Computed values

Task: estimate the PBEsol result for a single Zr atom adsorbed on Cu(100) (remark: the same calculation in r2SCAN+rVV10 missed its lab check on metal adatoms).
Answer: E_b of the adatom relative to the free atom (negative = bound) -5.120 eV

Q: What does r2SCAN+rVV10 give for a single Ir adatom on bare C54-TiSi2(001) (remark: this method missed its lab check on metal adatoms; a lower site may have been missed; the adatom is metastable, as it's lower once it enters or rearranges the surface; the thin slab distorts; the surface is metastable, as it has a lower form)?
A: The E_b of the adatom relative to the free atom (negative = bound) is -7.614 eV.

Q: What does PBEsol give for a single Zr atom adsorbed on Rh(111) (remark: the same calculation in r2SCAN+rVV10 missed its lab check on metal adatoms)?
A: The E_b of the adatom relative to the free atom (negative = bound) is -8.209 eV.

Task: estimate the RPBE result for a single Co adatom on Ni(111) under 1.5% of biaxial tension (remark: the same calculation in r2SCAN+rVV10 missed its lab check on metal adatoms).
Answer: E_b of the adatom relative to the free atom (negative = bound) -3.126 eV

Task: estimate the PBEsol result for a lone Rh adatom on the dehydroxylated, siloxane-reconstructed α-quartz SiO2(0001) surface (remark: the same calculation in r2SCAN+rVV10 missed its lab check on metal adatoms; the adatom is metastable, as it's lower once it enters or rearranges the surface; functionals disagree on its spin).
Answer: E_b of the adatom relative to the free atom (negative = bound) -1.317 eV

Q: What does RPBE give for a single Au adatom on V(110) (remark: the same calculation in r2SCAN+rVV10 missed its lab check on metal adatoms; the slab's magnetism may be an artefact)?
A: The E_b of the adatom relative to the free atom (negative = bound) is -3.579 eV.

Task: estimate the RPBE result for a single Ag adatom on Al(111) under 1.5% of biaxial tension (remark: the same calculation in r2SCAN+rVV10 missed its lab check on metal adatoms).
Answer: E_b of the adatom relative to the free atom (negative = bound) -1.823 eV

Q: What does RPBE give for an isolated nickel adatom on the (110) surface of tungsten subjected to 3% tensile biaxial strain (remark: the same calculation in r2SCAN+rVV10 missed its lab check on metal adatoms)?
A: The E_b of the adatom relative to the free atom (negative = bound) is -4.364 eV.